Computed values

1. ordered GaTe₀.₆₂₅S₀.₃₇₅ (Pm, no. 6): rev-vdW-DF2 directional harmonic mean hole mass ⟨1/mh*⟩⁻¹ 0.210 m0
2. PbP₂O₆ (P2₁/c, no. 14), neutral interstitial H, simulation box of 72 atoms: DD-r2SCANH calculated largest energy gap near the Fermi level 4.889 eV, calculated highest occupied to lowest unoccupied eigenvalue gap 2.401 eV, total spin moment ms of the cell 1 Bohr magnetons, maximum site-projected spin moment 0.252 Bohr magnetons
3. FeMnB₂ (I4₁md, no. 109): GGA-PBEsol volumetric mass density 6.902 g/cm^3, mean nearest-neighbor separation 1.962 Å, average distance d_avg from Mn to the 7 nearest atoms 2.144 Å, average distance d_avg from Fe to the 7 nearest atoms 2.148 Å
4. Ag₃AsSe₄ (Pmn2₁, no. 31), (100)-oriented surface, 11.9-Å-thick slab: GGA-PBEsol ionization potential (IP) 4.9 eV
5. RhScSi₃ (Cmmm, no. 65), Pt substituting for Rh, 25% Pt doping: rVV10 average DOS within approximately ±0.4 eV of the Fermi level 0.393 states/eV per atom
6. AgAuSc, (110)-oriented film, with a thickness of about 7 Å: GAM average DOS within approximately ±0.2 eV of the Fermi level 0.771 states/eV per atom
7. MoV₂O₆ (P4₂/mnm, no. 136), (001)-oriented surface, 4.1-Å-thick slab: r²SCAN mean nearest-neighbor separation 1.831 Å, extent of the slab's atomic coordinates along the surface normal 2.684 Å, closest atom–atom distance 1.812 Å
8. PbGaPtBaGe (Aem2, no. 39): TM calculated energy gap 0.0 eV